{"formula": "a-HfO₂ slab with 6.7 surface OH per nm²", "case": "reaction [C4H9S]* + HfCpCl3 → Cl* + [C4H9S]Hf(C5H5)Cl2 (HfCpCl3 = trichloro(cyclopentadienyl)hafnium) at a full inhibitor layer of butanethiol (bound by BuSH + OH* → C4H9S* + H2O; 3.3 per nm²), less one molecule per cell,, 1.19 nm² surface unit cell", "xc": "r2SCAN+rVV10", "remark": "not checked against measurements; one patch of a glass that a learned potential made", "reaction energy (from the separated reactants to the separated products) [eV]": 0.57}
{"formula": "bare TiN(100)", "case": "reaction Hf(MeCp)2Me2 → Hf(MeCp)2Me* + Me* (Hf(MeCp)2Me2 = dimethylbis(methylcyclopentadienyl)hafnium), 1.78 nm² cell", "xc": "rev-vdW-DF2//r2SCAN+rVV10", "remark": "not checked against measurements", "reaction energy (from the separated reactants to the adsorbed products, with the surface annealed) [eV]": -0.59}